Computed values

4-cation-layer (0001) free-standing slab of La2O3 in the hexagonal P-3m1 phase, 3.9 × 3.9 × 6.1 Å cell setting, -2% equibiaxial strain, adsorbate-free; r2SCAN+rVV10 (remark: not checked against measurements); mean bond length in cation layer 1 (counted from the surface, mean of both faces) 2.405 Å; mean bond length in cation layer 2 (counted from the surface, mean of both faces) 2.429 Å
monoclinic ZrO2 [P21/c], Sn on Zr's site, charge -1, spin 1/2, about C1 symmetry, nucleus: Zr with 7 O at 2.07 to 2.27 Å, 3.52 Å from the atom with the most spin; HSE06 (remark: this charge is never the stable one; the isotropic part is numerically unsure by about 3 MHz; the isotropic part lacks core polarization); isotropic ⁹¹Zr hyperfine coupling a 4.02 MHz
the gas-phase dissociative electron attachment e⁻ + SeMe(NHtBu) → Se(NHtBu)⁻ + CH3; ωB97M-V//ωB97X-D3(BJ) (remark: not checked against measurements); thermochemical threshold energy at 0 K 0.90 eV
rearranged amorphous Al2O3 with F, one impact of a neutral 25 eV H atom, incidence along the surface normal, impact parameter 1.32 Å with respect to F at height 0.7 Å and 1.45 Å with respect to Al at depth 0.5 Å, surface temperature 0 K, depth counted downward from the top host atom; r2SCAN molecular dynamics (remark: one trajectory, not a mean; a learned potential made the glass); depth of the projectile (at 5.7 fs) 0.52 Å; depth of the projectile (at 6.5 fs) 1.00 Å; depth of the projectile (at 10.3 fs) 1.31 Å; depth of the projectile (at 13.4 fs) 0.46 Å; depth of the projectile (at 16.4 fs) -0.53 Å; depth of the projectile (at 20.3 fs) -1.96 Å
clean Au(111) surface after uptake of 10.3 Cl atoms/nm², removal of one surface atom as AuCl(g), periodic surface cell, 0.87 nm² in area; r2SCAN+rVV10 (remark: not checked against measurements; a rebuilt layer, which a real surface needn't reach; an upper bound); removal energy (at the easiest site found, with any ligands taken from the surface) 3.13 eV
baddeleyite-type hafnium oxide, complex formed by a substitutional Y impurity at the Hf site and a substitutional Ti impurity at the Hf site, q = -1; r2SCAN (remark: such values missed their lab check); initial-state O 1s binding-energy shift from the perfect crystal (one atom 3.0 Å from the defect's centre, the highest in value of 3 sorts there) -0.31 eV; initial-state O 1s binding-energy shift from the perfect crystal (one atom 3.1 Å from the defect's centre) -0.54 eV; initial-state O 1s binding-energy shift from the perfect crystal (one atom 3.2 Å from the defect's centre) -0.17 eV; initial-state O 1s binding-energy shift from the perfect crystal (one atom 3.6 Å from the defect's centre) -0.15 eV; initial-state O 1s binding-energy shift from the perfect crystal (one atom 3.8 Å from the defect's centre) -0.38 eV; initial-state O 1s binding-energy shift from the perfect crystal (one atom 4.1 Å from the defect's centre, the lower in value of 2 sorts there) -0.42 eV
Ca solute at the Σ5(310)[001] STGB in bcc Mo, solute concentration at the boundary of 1 atom/0.78 nm²; r2SCAN (remark: only its sign was checked against measurements); Rice-Wang change in the work of separation per solute atom (negative if embrittling) (solute at its most stable site on either fracture surface) -3.50 eV; change in the work of separation per area (solute at its most stable site on either fracture surface) -0.71 J/m²
ZrCl4 adsorbed on amorphous Si3N4 with 4.3 F and 4.3 NH per nm², 0.86 intact molecules per nm²; r2SCAN+rVV10 (remark: one small patch, and a learned potential made the glass; the surface is metastable, as it has a lower form); deformation energy of the surface 0.31 eV; deformation energy of the adsorbate 0.33 eV; interaction energy of the deformed adsorbate and surface -1.61 eV; nonlocal dispersion term of the adsorption energy -0.40 eV; zero-point energy change on adsorption 0.02 eV; highest harmonic wavenumber of the adsorbate 396 cm-1
the second intermediate in the aqueous cleavage of the Si-Ge bond of Si(OH)2-Ge on an edge of a ten-atom cage cut from silicon and capped with H, as on a (100) face, with Si elsewhere (a cluster model of SiGe) by HF, 3 further explicit waters, etchant at 1 mol/L, associative path; at this point: with the bond broken and a new group on the center; B3LYP-D4/C-PCM; Si-Ge distance (bond to the leaving group) 4.248 Å; Si-F distance (new bond) 1.623 Å; angle between the new bond and the bond to the leaving group 98 degrees
otherwise bare Ge(001)-(2×1), reaction SiH2Cl* → SiHCl* + H* (decomposition of an adsorbed fragment; the group's H moves to a surface Ge atom that is two bonds from its site, and its Si atom bonds to a surface Ge atom that is two bonds from its site) at the two atoms of one dimer (Ge-SiH2Cl and Sn-Cl), slab model with a 2.56 nm² lateral cell; r2SCAN+rVV10 (remark: a state with two lone dangling bonds may have a lower, spin-polarized form; the reference surface relaxed to a lower form); zero-point correction to the reaction energy -0.02 eV
ditantalum silicide [I4/mcm, No. 140], free-standing 0.39 nm thick (101) film, 6 atomic planes, Ta termination top and bottom, bulk-truncated d_12(Ta–Si) = 0.34 Å, 300 K, I ∥ [010]; r2SCAN (remark: not checked against measurements); ballistic conductance per width 3.32 G₀/nm; ballistic conductance per cross-sectional area 0.658 ×10¹⁵ S/m²; ratio to the bulk's ballistic conductance per area 1.60; ratio to the bulk's conductivity (at the same constant relaxation time) 1.62
bond scission in a free Cr(CO)4(OH2) molecule to form Cr(CO)3(OH2) and CO; PBE0-D3(BJ)//ωB97X-D3(BJ) (remark: not checked against measurements); bond dissociation energy at 0 K 1.66 eV
bare Cu(110), ordered monolayer of the amine C8H19N (R-NH2 → RNH2*, R = octyl), 4.46 molecules per nm², 2 per cell; r2SCAN+rVV10 on rev-vdW-DF2 geometries (remark: not checked against measurements); work function of the uncoated surface 4.55 eV
(Y, V) co-doped monoclinic ZrO2 (P21/c) with 3.12% Y and 3.12% V on the cation sites, cell and ions relaxed to zero stress, single Zr30YVO64 SQS cell; r2SCAN+rVV10 (remark: not checked against measurements); energy relative to the polar Pca21 phase -25.9 meV per formula unit
near-interface V_O for SiO2 on polar 4H-SiC faces, model 3, a-SiO2, 0.8 Å from interface 1 with the Si-terminated (0001) face of 4H-SiC, 2-Si-bonded site; HISS (remark: one site in one model; one charge is only metastable; the same calculation in HSE06 missed its lab check); transition level above valence band of 4H-SiC (+1/0) -0.85 eV
NH2NH on CH2CHCH2-precovered Rh(211) (2.8 CH2CHCH2/nm²), slab area 1.07 × 10⁻¹⁴ cm² per cell; r2SCAN+rVV10//rev-vdW-DF2 (remark: the same calculation in rev-vdW-DF2 missed its lab check on clean surfaces; the layer rearranges into a higher form than its reference, and a lower one may exist; the slab's lower magnetic state isn't used); formation energy (against NH3(g) and H2(g)) 0.82 eV; change in adsorption energy from the clean surface (positive if weaker) 0.53 eV